DFT (PBE) predicts that Al3PN2 in Cmc21, orthorhombic has a theoretical smallest valence-to-conduction band gap at the same k-point of 2.610 eV.
PBE0@PBE predicts that M-YNbO4 has a theoretical smallest valence-to-conduction band gap at the same k-point of 6.468 eV. As measured, it has a band gap of 4.1 eV.